Calculated properties

rev-vdW-DF2 run on breakdown of B2 already adsorbed on mixed nickel/silicon-terminated NiSi(111) into 2 adsorbed boron atoms (remark: not checked against measurements) finished: reaction energy E_rxn, non-interacting separate adsorbates = -0.63 eV